[r²SCAN] MoAl5 [P6322, No. 182], aluminum-site silicon (Si_Al) (site 2 of 3), site fraction 1/30: electronic density of states near the Fermi level (within about 0.4 eV) = 0.202 states/eV per atom
[PBE] CaMnAsBi [I-4m2, No. 119], at a (001) biaxial strain of +3%, indices referred to the ordered structure's axes: length of lattice vector a = 4.465 Å, unit cell dimension c = 20.29 Å
[PBEsol] OsRu3GeSn3 [P1]: average bond length from Os to its 13 closest atoms = 2.897 Å
[LDA] W2Mo (110) surface [Cmme, No. 67], d_slab = 5.1 Å: work function = 4.5 eV
[PBEsol] AuGe2 (311) surface [Fm-3m, No. 225], d_slab = 7.5 Å: electronic density of states near the Fermi level (within about 0.2 eV) = 0.341 states/eV per atom
[r2SCAN+D3(BJ)] Au2SO4 [Fddd, No. 70]: volume = 16 A^3/atom
[PBEsol] hexagonal CuS (0001) surface, d_slab = 21.6 Å: electronic density of states near the Fermi level (within about 0.2 eV) = 0.248 states/eV per atom
[r2SCAN0] stannite Cu2HgGeS4 [I-42m]: theoretical widest DOS gap near the Fermi level EF = 1.950 eV, theoretical E_LUMO − E_HOMO = 1.950 eV; vs lab value: Cu2HgGeS4 (high-temperature orthorhombic, Pmn21): band gap 1.6 eV